Simulation summary

Within HISS, an O vacancy decorated with H and F near the interface of amorphous HfO2 on amorphous SiO2 (0.3 Å into the a-HfO2 from interface 1) (remark: one site in one model; a metastable level in HSE06; the glass itself may hold the carrier; the same calculation in HSE06 missed its lab check) is found to have a thermodynamic charge-state transition energy (+2/+1) measured from the valence band top of amorphous HfO2 of 5.42 eV and a thermodynamic charge-state transition energy (0/-1) measured from the valence band top of amorphous HfO2 of 6.07 eV. near-interfacial O_i defect in an a-HfO2/a-Al2O3 stack (on the a-Al2O3 side, 0.9 Å from interface 2, bonds: 2 O at charge +2, 2 Al and 2 Hf at charge -2) was studied in HSE (remark: one site in one model; the defect moves or rebonds away from this site; not converged with the cell's size; this method missed its lab check), where its thermodynamic charge-state transition energy (0/-2) measured from the valence band top of amorphous HfO2 equals 1.66 eV, its (0/-2) charge transition level below the CBM of amorphous HfO2 equals 3.90 eV, its thermodynamic charge-state transition energy (0/-2) measured from the valence band top of amorphous Al2O3 equals 1.45 eV and its (0/-2) charge transition level below the CBM of amorphous Al2O3 equals 3.99 eV.